Within PBEsol, GeSi5C2 in No. 38 (at 1.5 GPa) is found to have a near-Fermi-level density of states (DOS, window half-width ≈ 0.2 eV) of 0.153 states/eV per atom.
Pt2W3Mo3 in No. 155 (same cell size and shape as Ta3Mo3Pt2) was studied in r2SCAN (remark: doubtful), where its near-Fermi-level density of states (DOS, window half-width ≈ 0.2 eV) equals 1.022 states/eV per atom.
GeSi3O8 in No. 12 was studied in r2SCAN, where its arithmetic mean of the Voigt and Reuss shear moduli equals 204.3 GPa, its E_VRH equals 498.4 GPa, its Poisson's ratio (Hill) equals 0.220, its longitudinal wave velocity of the polycrystalline aggregate equals 10.86 km s⁻¹ and its transverse acoustic velocity vT in polycrystalline form equals 6.505 km s⁻¹.
Within r2SCAN+D3(BJ), Mg3S2Se in No. 71 is found to have an E_form of -1.67 eV atom⁻¹.
Pd4Nb in No. 87 was studied in PBEsol, where its B0 equals 218 GPa.
Pt2CoIn in P4/mmm was studied in PBEsol (remark: without LO-TO splitting), where its highest optical phonon frequency at Γ equals 206 cm^-1.
Within r2SCAN, La3NOS2 in No. 12 (+2.25% shear deformation between [100] and [010]) is found to have an average distance from each atom to its closest neighbor of 2.506 angstrom, a shortest La–neighbor distance in the first coordination shell of 2.262 angstrom and a longest La–neighbour distance in the first coordination sphere of 2.486 angstrom.
MgNaCsSe2 in No. 119 was studied in optB88-vdW, where its hole effective mass (harmonic mean over directions) equals 1.384 m0.